* one Al adatom on Al(111) with substitutional Mn at x = 0.25 in the first atomic layer: transition-state theory on RPBE with PBEsol's prefactor (remark: not checked against measurements; the adatom is metastable, as it's lower once it enters or rearranges the surface; the adatom is partly embedded, or the surface buckles under it; the added element's arrangement is assumed) hopping rate per path in the easiest direction at 25 °C 18000 s⁻¹, hopping rate per path in the easiest direction at 100 °C 1e+06 s⁻¹, hopping rate per path in the easiest direction at 250 °C 1.1e+08 s⁻¹, hopping rate per path in the easiest direction at 400 °C 1.4e+09 s⁻¹
* single Ir adatom on Ag(111) with both in-plane lattice constants reduced by 1.5%: transition-state theory on PBEsol with r2SCAN+rVV10's prefactor (remark: not checked against measurements; functionals disagree on its spin; only a scale, as the barrier is under 3 kT) hopping rate per path in the easiest direction at 25 °C 1.2e+11 s⁻¹, hopping rate per path in the easiest direction at 100 °C 2e+11 s⁻¹, hopping rate per path in the easiest direction at 250 °C 3.6e+11 s⁻¹, hopping rate per path in the easiest direction at 400 °C 5.1e+11 s⁻¹